DFT results

With transition-state theory with Eckart tunneling on ωB97M-V//ωB97X-D3(BJ), we obtain for Br + SiCl(CH3)3 → HBr + SiCl(CH2)(CH3)2 (abstraction, gas phase) (remark: a lower saddle may exist) a log10 of the reaction probability per collision (100 °C, high-pressure limit) of -10.6, a log10 of the reaction probability per collision (200 °C, high-pressure limit) of -8.8, a log10 of the reaction probability per collision (300 °C, high-pressure limit) of -7.6 and a log10 of the reaction probability per collision (400 °C, high-pressure limit) of -6.7. With HSE06, we obtain for a complex of a H interstitial defect and Hf incorporated on the Al sublattice in θ-Al2O3 in C2/m (charge -1, spin 1/2, on the Al site with 6 O at a mean 1.93 Å, about Cs symmetry, nucleus: O with 3 Al at 1.79 Å, 3.27 Å from the atom with the most spin) a principal ¹⁷O hyperfine value (smallest in size) of -8.31 MHz, a principal ¹⁷O hyperfine value (middle in size) of -8.59 MHz, a principal ¹⁷O hyperfine value (largest in size) of -13.5 MHz and a core-polarization part of the isotropic ¹⁷O hyperfine coupling of 0.99 MHz. Calculations on the etch step (*O)SiF(CH3)2 + HCl(g) → *OH + SiClF(CH3)2(g) (HCl breaking the last Si-O back bond) on (101) surface of α-cristobalite SiO2 with a single-silanol density of 4.9 nm⁻² (computational cell spanning 1.63 nm² in the surface plane) with r2SCAN+rVV10 (remark: so low a frequency is only rough) yield a lower bound on the transition state's imaginary frequency of 44 cm-1. Calculations on Co incorporated on the Al sublattice in wurtzite AlN in P6_3mc (q = +2, w/o free-carrier scattering, directional avg.) with r2SCAN + T-matrix and Boltzmann transport (remark: this method missed its lab check on dopants that give free carriers; the defect's scattering is probably a little low) yield a lattice thermal conductivity at 300 K (1e17 defects/cm³) of 344 W/(m K), a lattice thermal conductivity at 300 K (1e18 defects/cm³) of 339 W/(m K), a lattice thermal conductivity at 300 K (1e19 defects/cm³) of 301 W/(m K), a lattice thermal conductivity at 300 K (1e20 defects/cm³) of 179 W/(m K) and a lattice thermal conductivity at 300 K (1e21 defects/cm³) of 70.8 W/(m K). With r2SCAN + transition-state theory with a kT/h prefactor, we obtain for an In dangling bond (backed by two As and two O) near the interface of Al2O3 on In-terminated InAs(001) (1.0 Å into the InAs from interface 1, the upper cation-terminated (001) face of InAs against Al2O3, total charge 0, reaction: In• + HF → In-F + H) (remark: one path at one site in one model; the released atom ends up bonded, not free; an end point may not be fully relaxed; may include a change elsewhere in the stack; a carrier stays in the bands, so the reacting atoms have another charge; not checked against measurements) a log10 of the zero-point-corrected reverse rate per second (at 125 °C) of 9.5 and a log10 of the zero-point-corrected reverse rate per second (at 400 °C) of 11.1. With DD-PBE0 on HSE06 geometries, we obtain for a complex of Li incorporated on the Ga sublattice and Al incorporated on the Ga sublattice in beta-Ga2O3 in C2/m (charge +1, spin 3/2, on the Ga site with 4 O at a mean 1.84 Å and the Ga site with 6 O at a mean 2.00 Å, about C1 symmetry, nucleus: Ga with 4 O at 1.82 to 1.89 Å, 3.64 Å from the atom with the most spin) (remark: the ground state is unsure) a net spin on the atom (in its Voronoi cell) of -0.006 electrons. With r2SCAN, we obtain for Re_Mo in a-Mo2C (sample mean, one value per site) (remark: not checked against measurements; a learned potential made the glass; sites were chosen for an easy hop of the host's atom) a binding energy to a neighbouring Mo vacancy (positive if they attract) of 0.04 eV, a barrier to hop into a neighbouring Mo vacancy of 1.22 eV and an activation energy of the vacancy hop relative to Mo's own (barrier difference less binding) of 0.31 eV. Calculations on the etch step (*Ge)(*Si)(*SiH)GeF + HF(g) → (*Ge)(*SiH)GeF2 + *SiH (HF breaking the Ge-Si back bond) on H/Si0.5Ge0.5(100)-(2×1) at a coverage of one H on each dimer atom (Ge centre, starting bond lengths Ge–F 1.77 Å, Ge–Si 2.40 Å, Ge–Si 2.46 Å, Ge–Ge 2.44 Å, 2.40 Å bond cleaved, surface area per cell 1.22 nm²) with HSE06-D3(BJ)//r2SCAN+rVV10 (remark: not checked against measurements; one random arrangement of the alloy) yield an adsorption energy before reaction (negative if bound) of -0.49 eV and a reaction energy (from the separated reactants to the product) of 0.08 eV.